First-principles data

MS0 gives tetragonal Pt3Ni2Cu (space group P4/mmm, #123) a density of states within about 0.2 eV of the Fermi energy of 0.640 states/eV per atom, an electron spin polarization in an energy window around E_F of -40.64 % and a largest on-site spin moment of 1.094 μB.
r²SCAN+rVV10 gives tetragonal GeMoCSn (space group P-4m2, #115) a density of states within about 0.2 eV of the Fermi energy of 0.428 states/eV per atom.
HISS predicts that cubic ScNi4Cu (space group F-43m, #216) (6 GPa) has a density of states within about 0.2 eV of the Fermi energy of 0.386 states/eV per atom.
TM gives tetragonal CuIn3Sb2S2 (space group P-4m2, #115) a density of states within about 0.2 eV of the Fermi energy of 0.228 states/eV per atom.
LDA+U+SOC predicts that CaAg4Sb2 (space group R-3m) has a density of states within about 0.2 eV of the Fermi energy of 0.176 states/eV per atom.
GGA-PBEsol predicts that orthorhombic CuSb2 (space group Pnnm, #58) has a density of states within about 0.2 eV of the Fermi energy of 0.461 states/eV per atom.
TM predicts that tetragonal HfRuPdGa (space group I-4m2, #119) has a density of states within about 0.2 eV of the Fermi energy of 0.268 states/eV per atom and a mean Fermi velocity ⟨v_F⟩ of 6.854 10⁵ m/s.
AM05 gives hexagonal Pd2Cu3In (space group P-62m, #189) a density of states within about 0.2 eV of the Fermi energy of 0.360 states/eV per atom.
HSE03 gives Pt2SiGe3 (space group P3m1) (on the lattice of Sn2SiGe3) (remark: doubtful: a control may not isolate what it is meant to, or may not be quite as described) a density of states within about 0.2 eV of the Fermi energy of 0.326 states/eV per atom.
DFT-LDA predicts that trigonal NbHfC (space group P3m1, #156) (in the NbWC lattice) has a density of states within about 0.2 eV of the Fermi energy of 0.699 states/eV per atom and a mean Fermi velocity ⟨v_F⟩ of 3.658 10⁵ m/s.
r2SCAN meta-GGA predicts that VAl2W3 (space group P4/mmm) has a density of states within about 0.2 eV of the Fermi energy of 0.671 states/eV per atom.
r2SCAN meta-GGA gives trigonal SnGeSi (space group P3m1, #156) (+2% (0001) biaxial strain, out-of-plane dimension fixed) a density of states within about 0.2 eV of the Fermi energy of 0.035 states/eV per atom, a strain energy per atom of 9.851 meV/atom and an avg. in-plane stress (+ = tension) of 2.923 GPa.
WC gives cubic TaNbMoAu (space group F-43m, #216) a density of states within about 0.2 eV of the Fermi energy of 0.840 states/eV per atom and a mean Fermi velocity ⟨v_F⟩ of 3.745 10⁵ m/s.
HSE06 hybrid DFT gives orthorhombic HfTi2Au2NiAl3 (space group Amm2, #38) a density of states within about 0.2 eV of the Fermi energy of 0.334 states/eV per atom.
SCAN predicts that orthorhombic LaYNiCu (space group Amm2, #38) has a density of states within about 0.2 eV of the Fermi energy of 0.789 states/eV per atom.
r2SCAN meta-GGA predicts that AgCuAl2 (space group I4/mmm) (on the lattice of AgCuZn2) has a density of states within about 0.2 eV of the Fermi energy of 0.348 states/eV per atom, a mean Fermi velocity ⟨v_F⟩ of 8.647 10⁵ m/s, an isotropically averaged Drude plasma energy of 7.962 eV, a free-carrier plasma energy in the ab plane of 7.721 eV, a ħω_p,c of 8.424 eV and a directionally averaged resistivity–mean free path product of 8.250 10⁻¹⁶ Ω m².